Simulation summary

Calculations on NiAg₃ (P4/mmm) with PET-OMat-S (machine-learned potential) yield a G_Hill of 27.40 GPa, an aggregate Young's modulus Y (VRH) of 75.64 GPa, a C11 of 146.4 GPa, a C12 of 67.37 GPa, a C13 of 101.6 GPa and a C33 of 113.9 GPa. With PBEsol+D3(BJ), we obtain for germanium tetrafluoride (I4̄3m) (at a pressure of 2 GPa) a min. optical phonon freq. at Γ (imag. as negative) of 148.7 cm⁻¹.